Computed values

Re1 S2 Se2 Sn1 (P3m1)
functional: rev-vdW-DF2
density: 6.794 g/cm³
mean distance to the nearest neighbour: 2.560 Å
lattice constant a: 3.502 Å
lattice constant c: 12.13 Å
mean distance from the Re site to its 6 nearest neighbours: 2.500 Å